DFT results

1. (001) silicon with a Si<sub>4</sub>O<sub>5</sub>N<sub>2</sub> overlayer, Si dangling bond (backed by three Si, a model of the Pb1 centre) near the interface, 1.0 Å into the Si from interface 2, total charge 0, reaction: Si-H + H2O → Si-OH + H2: HSE06 hybrid DFT (remark: one path at one site in one model; the bonds that change differ from those named; not checked against measurements) E<sub>TS</sub> − E<sub>IS</sub> 1.95 eV
2. Si2N2O on Si(001), Si dangling bond (backed by three Si, a centre of the Pb family) near the interface, 0.8 Å into the Si from interface 1, total charge 0, reaction: Si-H + H′2 → Si-H′ + HH′: HISS (remark: one path at one site in one model; the same calculation in HSE06 missed its lab check) E<sub>TS</sub> − E<sub>IS</sub> 2.62 eV, backward barrier 2.74 eV, energy of reaction (final minus initial state) -0.12 eV
3. an O vacancy near the interface of monoclinic HfO2(001) on amorphous SiO2, 2.5 Å into the monoclinic HfO2 from interface 1, total charge 0, reaction: among the atoms of the O vacancy + H2, a step that breaks Hf-H and forms Hf-H and Hf-H: HISS (remark: one path at one site in one model; a more direct path may be much lower; the start was held apart, and is no minimum; a doubtful saddle; no saddle lies above both ends; not checked against measurements) E<sub>TS</sub> − E<sub>IS</sub> 0.00 eV
4. oxygen vacancy near the a-HfO<sub>2</sub>/a-InGaZn<sub>4</sub>O<sub>7</sub> interface, 6.6 Å into the amorphous InGaZn4O7 from interface 2, total charge +1, reaction: H in the O vacancy → the vacancy + H on a nearby anion: r2SCAN meta-GGA (remark: one path at one site in one model; an end point may not be fully relaxed; the path dips below its start; not checked against measurements) E<sub>TS</sub> − E<sub>IS</sub> 1.27 eV
5. a Ge dangling bond (backed by three Ge) near the interface of SiO2 on Ge(001), 0.7 Å into the Ge from interface 1, total charge 0, reaction: Ge• + HF → Ge-F + H: HISS (remark: one path at one site in one model; the released atom ends up bonded, not free; an end point may not be fully relaxed; not checked against measurements) E<sub>TS</sub> − E<sub>IS</sub> 2.00 eV, backward barrier 1.36 eV, energy of reaction (final minus initial state) 0.64 eV
6. Si dangling bond (backed by three Si) near the interface of HfO2/SiO2 on Si(001) (model 2), 0.6 Å into the Si from interface 1, the upper (001) face of Si against SiO2, total charge 0, reaction: Si• + H2 → Si-H + H: RPBE (remark: one path at one site in one model; the same calculation in HSE06 missed its lab check) E<sub>TS</sub> − E<sub>IS</sub> 1.28 eV
7. threefold-coordinated Ge atom with one dangling bond and three Ge neighbours, near the interface between GeO<sub>2</sub> and Ge(001), 1.5 Å into the Ge from interface 2, total charge 0, reaction: Ge• + HF → Ge-F + H: r2SCAN meta-GGA (remark: one path at one site in one model; the released atom ends up bonded, not free; more than one step, with one saddle converged; the reactants have a lower arrangement; not checked against measurements) E<sub>TS</sub> − E<sub>IS</sub> 1.15 eV
8. oxygen vacancy near the a-HfO<sub>2</sub>/a-InGaZnO<sub>4</sub> interface, 6.7 Å into the amorphous InGaZnO4 from interface 2, total charge 0, reaction: the O vacancy + H2 → 2 H on its cations: HISS (remark: one path at one site in one model; may include a change elsewhere in the stack; the reactants have a lower arrangement; not checked against measurements) E<sub>TS</sub> − E<sub>IS</sub> 0.72 eV